W(110) (clean surface), reaction SiH2(NEt2)2 → SiH(NEt2)2* + H* (SiH2(NEt2)2 = bis(diethylamino)silane) at a full inhibitor layer of aniline (bound by aniline → C6H6N* + ½ H2; 2.0 per nm²), 1.48 nm² cell / optB88-vdW//r2SCAN+rVV10 (remark: not checked against measurements) / reaction energy to the adsorbed products, relative to the separated reactants: -2.17 eV
H-Si(110) surface with each top Si atom singly terminated, etch step (*Si)(*SiH)2SiH + MeOH(g) → (*Si)(*SiH)2Si(OCH3) + H2(g) (MeOH replacing H), 1.25 nm² cell / r2SCAN+rVV10 / ZPE correction to the activation energy from the adsorbed state: -0.11 eV / change in zero-point energy from the separated reactants to the transition state: -0.09 eV / zero-point contribution to the adsorption energy of the reactant: 0.03 eV / zero-point vibrational energy (ZPVE) correction to the reaction energy, with reactants and products at infinite separation: -0.19 eV